DFT results

Formula	Space group	Theory	Remark	Static εr
ZnCu₂SiTe₂S₂	Fmm2	r²SCAN	-	11.8
RbSmC₂O₆	C2/c	r²SCAN	-	7.6
YLuO₃	C2	r²SCAN	-	12.8
Gd₃La₅O₁₂	P1	r2SCAN and HSE06	-	16.4
YbCsCl₃	Pm3̄m	r2SCAN and r2SCAN+rVV10	-	9.2
Sn₂Pt₂NbSc	Pmn2₁	r²SCAN	-	22.3
Mn(BF4)2	Pnma	r2SCAN+U and HSE06	has imaginary modes	4.9
CH₂HgN₅	P2₁/c	r2SCAN and r2SCAN+rVV10	-	6.3